Computed values

Be₄NiO₅ in Pmn2₁, no. 31 | r2SCAN+U | volume per atom 7.4 Å^3/atom
AgSbO₂F₂ in C2/c, no. 15 | r2SCAN+U+rVV10 | volume per atom 12.7 Å^3/atom
BaO in I4/m, no. 87 | DFT (r2SCAN) | calculated E_gap 1.57 eV [experiment: BaO (rocksalt, Fm-3m): band gap = 4.0 eV]
Ga₈As₇N in F4̄3m, no. 216 | DFT (r2SCAN) | volume per atom 21.1 Å^3/atom